Calculated properties

Al₂O₃ on arsenic-terminated (001) GaAs, As atom (bonded to 1 As at 2.48 Å, 2 Ga at 2.49 to 2.52 Å and 1 Al at 2.77 Å; 0.0 Å from the defect's centre; 1.0 Å into the GaAs from the interface) at an As dangling bond (backed by two Ga and one Al) (charge +1; 1.0 Å into the GaAs from the interface) in a stack by HSE06 ΔSCF (remark: atoms' shifts narrowly missed their lab check; one small model of the interface) → ΔBE (As 3d, same atom, with defect minus without) 0.47 eV
amorphous Ga-Zn oxide (Ga:Zn = 2:1), Ga atom (bonded to 4 O at 1.84 to 1.89 Å) (the lower in coupling of 2 such), defect-free, quenched sample 4 by r2SCAN with semicore states (remark: such values missed their lab check; a learned potential made the glass) → gallium-71 quadrupolar coupling C_Q 11.0 MHz
H-covered Ge(001)-2×1, reaction Ge2H6(g) + H* → GeH3* + GeH4(g) (exchange with a surface group; the molecule's Ge atom gives one of its own H atoms to the leaving group, and takes the surface's) at a surface Sn atom next to Ge, 2.56 nm² cell by ωB97M-V//r2SCAN+rVV10 with a CCSD(T) cluster correction (remark: not checked against measurements; a lower path may exist; the path's product lies well above the lowest) → E_a,rev (from adsorbed products) 0.73 eV
otherwise bare Si(001)-2×1, reaction SnCl3* → SnCl2* + Cl* (decomposition of an adsorbed fragment; the group's Cl moves to a surface Si atom that is three or more bonds from its site, and its Sn atom bonds to a surface Si atom that is three or more bonds from its site) at neighbouring atoms of two dimers in one row (Si-SnCl3 and Si-Cl), A_cell = 2.36 nm² by r2SCAN+rVV10 (remark: the surface rearranged as it relaxed) → TS bond length of the new Cl-Si bond 2.10 angstrom, TS bond length of the new Sn-Si bond 4.05 angstrom, saddle-point distance R(Sn···Cl) of the bond broken in the reaction 4.74 angstrom
F- and NH-terminated amorphous Si₃N₄ (4.3 and 4.3 per nm², respectively), Cl atom (bonded to Hf; one of 4 alike) of intact adsorbed HfCl4, areal coverage of 0.86 per square nanometer by HSE06 ΔSCF on r2SCAN+rVV10 geometries (remark: not checked against measurements; one small patch, and a learned potential made the glass; the surface is metastable, as it has a lower form) → Cl 2p3/2 XPS chemical shift referenced to the Cl atom bonded to Hf in the free HfCl₄ molecule -2.22 eV
the gas-phase protolysis Rh(EtCp)(cod) + HCOOH → Rh(HCOO)(cod) + EtCpH, EtCpH: 1-ethylcyclopentadiene, cod: 1,5-cyclooctadiene by r2SCAN-D4//ωB97X-D3(BJ) (remark: the same calculation in ωB97M-V missed its lab check on transition metals' reaction enthalpies) → ΔH_rxn at 298 K 63.0 kJ mol⁻¹
8-formula-unit SrHfO₃ perovskite supercell with 1 In substituted for Hf and 1 F for O, energetically preferred among sampled configurations, mechanically free, P1 structure by r2SCAN+rVV10 (remark: not checked against measurements) → average Sr bond length 2.672 angstrom, minimum Sr bond distance d_min 2.465 angstrom, effective coordination number of Sr 7.9, max. Sr displacement from ideal site 0.19 angstrom, average Hf bond length 2.077 angstrom, minimum Hf bond distance d_min 1.946 angstrom
anatase TiO₂, nickel at the titanium position, charge -1, spin 1/2, about D2d symmetry, nucleus: Ti with 6 O at 1.93 to 2.03 Å, 2.99 Å from the atom with the most spin, mean of 4 alike by r2SCAN on HSE06 geometries (remark: not checked against measurements) → quadrupole coupling constant eQV_zz/h for titanium-47 -4.53 MHz
BN in F-43m, C on N's site next to a vacancy of B, charge 0, spin 1, about C3v symmetry by PBEsol on HSE06 geometries → summed spin population Σρ(B) 0.05 electrons, summed spin population Σρ(C) -0.02 electrons, summed spin population Σρ(N) 1.98 electrons
orthorhombic molybdenum carbide Mo₂C in Pbcn, #60, ζ-Fe₂N-type structure (a < c < b), uniaxial tension along [010], other stresses relaxed by r²SCAN → minimum eigenvalue of the acoustic tensor at 10% tensile strain 89.3 GPa
α-cristobalite SiO₂(101) surface with 4.9 single silanol groups per nm², band of the antisymmetric Si-O stretch of O bonded to two Si (one mode per cell) at the reacting site after the step O-H* + SiMe3(NC4H8) → O-SiMe2(NC4H8)* + CH4, 1.6 nm² per periodic cell by r2SCAN+rVV10 (remark: the product may have lower forms) → avg. bond length (stretching bonds) 1.619 angstrom, Cartesian interatomic force constant along the bond 26.2 eV/Å², weight of the assigned motion in the band 77 %
amorphous Ga-Zn-O with Ga:Zn = 5:1, O atom (neighbours Ga at 1.82 Å (which has 3 O), Zn at 1.93 Å (5 O), Ga at 2.00 Å (5 O); 3.63 Å from the defect) at an O vacancy holding one H (charge 0; as H on metal; the missing O was bonded to 3 Ga; nearest metals Ga at 1.8 Å, Ga at 1.9 Å, Ga at 2.5 Å, Ga at 3.0 Å and Zn at 3.0 Å) by r²SCAN (remark: not checked against measurements; a learned potential made the glass; this form is never the stable one in HSE06) → one-third of the trace of the ¹⁷O hyperfine tensor -33.1 MHz, smallest-magnitude principal value of the ¹⁷O hyperfine tensor -21.8 MHz, principal ¹⁷O HFCC (middle in magnitude) -22.2 MHz, principal ¹⁷O HFCC (largest in magnitude) -55.2 MHz
cubic molybdenum silicide Mo₃Si in Pm3̄n, #223, neutral molybdenum monovacancy by PBEsol on r2SCAN geometries (remark: not checked against measurements) → E_form vs. elemental bulk Mo 2.33 eV
monoclinic scandium aluminum nitride ScAl₇N₈ in Cm, #8, boron at the scandium position, chemically ordered alloy by DD-RSH-CAM → trap level E_t − E_v (+1/0) 1.56 eV, trap depth E_c − E_t (+1/0) 4.45 eV
indium gallium zinc oxide InGaZnO₄, primary O recoil, layered, Ga/Zn-ordered structure, axes b < a < c, bonded to 3 In and 1 Zn, 182-atom cell at 0 K, kicked along [-0.74 1 -0.52], 51° from pointing at a bonded neighbour, on a line that passes 0.7 Å from the Ga atom 3.8 Å ahead by r2SCAN molecular dynamics → maximum PKA displacement at a recoil energy of 11.9 eV 2.49 angstrom, maximum PKA displacement at a recoil energy of 14.3 eV 2.68 angstrom, maximum PKA displacement at a recoil energy of 15.7 eV 2.74 angstrom
cubic Zn₄SeS₃ in P4̄3m, #215, fluorine at the selenium position, chemically ordered alloy by G0W0@r2SCAN + r2SCAN relaxation energies (remark: the host's gap may be too narrow; not converged with the cell's size; not checked against measurements) → trap level E_t − E_v (+1/-1) 2.66 eV
SiH₂N(CH₃)₂–H bond-breaking step SiH₃N(CH₃)₂* → SiH₂N(CH₃)₂* + H* on Si-terminated t-MoSi₂(112) with 4.0 N(CH₃)₂ nm⁻² preadsorbed, slab cell with a surface area of 1.24 nm² by RPBE//rev-vdW-DF2 (remark: the surface itself rearranges; it binds differently on the clean surface) → E_TS(covered) − E_TS(clean), both relative to the gas phase 2.30 eV
surface reaction cyclo[C(CHCH₂)CHCHCHCH](ads) → cyclo[C(CHCH)CHCHCHCH](ads) + H(ads) on RuAl(110) with mixed Al/Ru termination by RPBE//rev-vdW-DF2 (remark: not checked against measurements) → reaction energy with each species adsorbed separately -0.18 eV
hydroxylated m-HfO₂(1̄11) (2.3 terminal OH and 2.3 μ-OH per nm²), band of the Hf-O stretch of OH bonded to Hf (3 modes per cell), 1.3 nm² per periodic cell by r2SCAN+rVV10 (remark: such values missed their lab check in r2SCAN+rVV10) → lowest harmonic normal-mode frequency within the band 535 cm^-1, harmonic wave number of the uppermost mode in the band 542 cm^-1
amorphous multicomponent oxide with In, Ga and Zn cations in a mole ratio of 1:4:1, O atom (bonded to 2 Ga and 1 Zn; 3.00 Å from the defect) at an O vacancy (charge 0; the missing O was bonded to 3 Ga; nearest metals Ga at 2.2 Å, Ga at 2.3 Å, Ga at 2.3 Å, Zn at 2.8 Å and Ga at 3.1 Å) by r²SCAN (remark: not checked against measurements; a learned potential made the glass; includes a lasting rearrangement of the glass; with the core hole its sign may differ) → O 1s BE shift (initial state only) vs. mean O BE of the defect-free film 0.25 eV, O 1s binding energy shift without final-state effects, relative to the same atom in the absence of the defect 0.04 eV
Rh(CH₂CHCH₂)₃ adsorbed on NH-precovered Rh(111) with 3.8 NH per nm², slab cell with a surface area of 1.57 nm² by rev-vdW-DF2 → intra-adsorbate C–H bond length 1.27 angstrom
diamond-cubic Ge in Fd-3m, Cl on Ge's site by DD-RSH-CAM (remark: an unsure finite-size correction; a charge may not be stable; not converged with the cell's size; unreliable, as a larger cell changes the relaxation energy greatly; this method missed its lab check on levels) → lattice relaxation energy for electron capture by the 0 charge state 0.91 eV, mean phonon energy ħω for electron capture at q = 0 7 meV
amorphous multicomponent oxide with In, Ga and Zn cations in a mole ratio of 1:2:1, Ga atom (neighbours O at 1.83, 1.84 and 1.85 Å; H at 1.65 Å; nearest metal Zn at 3.05 Å; 1.65 Å from the defect) at an O vacancy holding one H (charge -1; as H on metal; the missing O was bonded to 1 In and 2 Ga; nearest metals Ga at 1.9 Å, Ga at 1.9 Å, Zn at 3.0 Å, Ga at 3.1 Å and Ga at 3.2 Å) by r²SCAN (remark: not checked against measurements; a learned potential made the glass; it may ionize in a larger cell; metals trap two of the electrons, and in HSE06 such forms are almost never as stable as charge +1; includes a lasting rearrangement of the glass; without the cell's charged background, about 0.2 eV higher per unit of positive charge; with the core hole its sign may differ) → Ga 1s BE shift (initial state only) vs. mean Ga BE of the defect-free film 0.05 eV, Ga 1s binding energy shift without final-state effects, relative to the same atom in the absence of the defect 0.35 eV
gaseous LaH(tBu)2, name: bis(tert-butyl)hydridolanthanum by ωB97X-D3(BJ) → center-to-ligand La-H separation 2.185 angstrom, center-to-ligand La-C separation 2.461 angstrom, angle C-La-C 117 °, min ∠C-La-H 115 °, maximum C-La-H angle 120 °
amorphous In-Ga-O with In:Ga = 2:1, O atom (of a hydroxyl; neighbours Ga at 1.90 Å (which has 5 O), In at 2.08 Å (5 O); H at 0.987 Å; 0.99 Å from the defect) at interstitial H (charge +1; as a hydroxyl; nearest metals Ga at 2.5 Å, In at 2.7 Å, In at 2.8 Å, Ga at 3.1 Å and In at 3.1 Å) by r2SCAN with a full core hole (remark: such values missed their lab check; a learned potential made the glass; includes a lasting rearrangement of the glass) → O K-edge absorption onset shift relative to the same atom without the defect 1.67 eV, O K-edge absorption centroid shift relative to the same atom without the defect 1.11 eV
the reaction Co(CH2CHCH2)(CO)3* → Co(CH2CHCH)(CO)3* + H* on Co/Si-terminated CoSi(100) precovered with 6.4 Cl per nm², 1.56 nm² cell by RPBE//rev-vdW-DF2 (remark: the surface itself rearranges; the layer rearranges into a higher form than its reference, and a lower one may exist; the barrier may be too high, as the path starts above the reactants' lowest state; the reactant is unbound in this method, so this means little) → activation energy (E_a) relative to the adsorbed reactant state 0.34 eV
amorphous multicomponent oxide with In, Ga and Zn cations in a mole ratio of 3:1:1, Zn atom (bonded to 4 O; 3.57 Å from the defect) at an O vacancy (charge +2; the missing O was bonded to 3 In; nearest metals In at 2.2 Å, In at 2.5 Å, In at 3.1 Å, Ga at 3.5 Å and In at 3.5 Å) by r²SCAN (remark: such values missed their lab check; a learned potential made the glass) → ⁶⁷Zn quadrupolar coupling constant C_Q 24.2 MHz, quadrupole asymmetry parameter η 0.54
bare wurtzite ZnO(10-10), ordered monolayer of the carboxylic acid C3H6O2 (R-COOH → RCOO* + H*, R = ethyl, H* on a surface anion), 4.47 molecules per nm², 3 per cell by r2SCAN+rVV10 on rev-vdW-DF2 geometries (remark: this kind of calculation missed its lab check; such changes were mostly too negative) → ΔWF upon coating (vacuum-level offset, band bending not included) -0.45 eV
pristine W(110) slab, band of the C-H stretch of CH bonded to two C and W (mixed with the C-H stretch of CH bonded to two C and two W; the 3rd highest in wavenumber of 3 such; one mode per cell) at the reacting site after the step aniline → NHPh* + H* (aniline dissociates at a bond to H), 1.1 nm² per periodic cell by PBEsol (remark: such values missed their lab check in r2SCAN+rVV10; the product may have lower forms) → harmonic vibrational wavenumber ν̃ 2945 cm^-1
gas-phase Sc(C₂H₅)₂Cl···Zn(C₂H₅)₂ adduct formed prior to ligand exchange to Sc(C₂H₅)₃ and Zn(C₂H₅)Cl, S = 0 by ωB97X-D3(BJ) → length of the Sc–Cl bond that is cleaved in the reaction 2.36 angstrom, Sc-Cl MBO (bond broken on reaction) 0.93, length of the Zn–C bond that is cleaved in the reaction 2.18 angstrom, Zn-C MBO (bond broken on reaction) 0.50, Sc–C distance (bond formed in the reaction) 2.27 angstrom, Mayer bond index of the Sc-C bond that the reaction creates 0.55
amorphous multicomponent oxide with In, Ga and Zn cations in a mole ratio of 1:3:6, O atom (neighbours Zn at 1.92 Å (which has 4 O), Zn at 1.97 Å (4 O), Ga at 2.03 Å (5 O), In at 2.23 Å (6 O)), pristine, quenched model 5, 1 eV broadening, energies calibrated against the measured ZnO peak by LAK with a full core hole on r2SCAN geometries (remark: such values missed their lab check; a learned potential made the glass) → leading-edge position of the O K-edge XAS at σ_abs = 0.25 Mb 532.25 eV, O K-edge XAS centroid (528–548 eV) 538.59 eV, O K-edge NEXAFS peak position (1st of 3) 534.4 eV, O K-edge absorption peak energy (2nd of 3 peaks) 538.0 eV, O K-edge XANES peak position (peak 3 of 3) 542.7 eV
hydroxylated monoclinic ZrO₂(1̄11) surface (4.5 bridging OH/nm²), N atom (bonded to 2 C, and to Zr of the surface) of intact adsorbed imidazole, areal coverage of 0.75 per square nanometer by r2SCAN ΔSCF on r2SCAN+rVV10 geometries (remark: its lab check passed, but had no case like this) → BE(N 1s) relative to E_vac of the surface prior to adsorption (single-line experimental calibration) 404.35 eV